Computed values

* Cl3 I2 In5 (100) surface (space group C2/m), d<sub>slab</sub> = 6.3 Å: HSE03 calculated E<sub>g</sub> 2.4 eV
* Ag1 Mg4 Sc3 (110) surface (space group P4/mmm), d<sub>slab</sub> = 7.4 Å: HISS calculated E<sub>g</sub> 0.0 eV
* Si1 Ti1 Zr1 (001) surface (space group I4/mmm), d<sub>slab</sub> = 22.0 Å: HSE06 calculated E<sub>g</sub> 0.0 eV
* Fr1 H5 Rb4 (100) surface (space group Immm), d<sub>slab</sub> = 8.5 Å: PBEsol calculated E<sub>g</sub> 2.2 eV
* Mn2Fe2Pd3 (space group Imm2): HSE06 calculated E<sub>g</sub> 0.0 eV
* Hf3 Mo1 Ru2 (110) surface (space group P4/mmm), d<sub>slab</sub> = 11.4 Å: HISS calculated E<sub>g</sub> 0.0 eV
* Bi1 Cl6 Cs1 Mn1 (11-20) surface (space group P312), d<sub>slab</sub> = 13.7 Å: HISS calculated E<sub>g</sub> 4.8 eV
* Al2 Hf6 N1 (111) surface (space group Fm-3m), d<sub>slab</sub> = 20.1 Å: HSE06 calculated E<sub>g</sub> 0.0 eV
* Cu2 Hg1 S1 Sn1 Te3 (space group Cm): PBEsol calculated E<sub>g</sub> 0.0 eV
* Al1 Cu3 Nb2 (10-10) surface (space group P6<sub>3</sub>/mmc), d<sub>slab</sub> = 8.5 Å: r2SCAN+D3(BJ) calculated E<sub>g</sub> 0.0 eV
* Ca4Mg (space group I4/m), (101) surface, 11.1 Å film: HSE06 calculated E<sub>g</sub> 0.0 eV
* As2 Fe3 P2 Ru1 Y2 (space group C2): HSE06 calculated E<sub>g</sub> 0.0 eV
* Hf1 S6 Sn2 (space group C2/m): r2SCAN0 calculated E<sub>g</sub> 2.5 eV
* V4AuC2S (space group P-6m2), (11-20) surface, 6.0 Å film: r2SCAN calculated E<sub>g</sub> 0.0 eV
* Ca6 Sn1 Zn5 (100) surface (space group Immm), d<sub>slab</sub> = 7.7 Å: LDA calculated E<sub>g</sub> 0.0 eV
* Co2 Ga2 Ge1 (10-10) surface (space group P-3m1), d<sub>slab</sub> = 13.7 Å: WC calculated E<sub>g</sub> 0.0 eV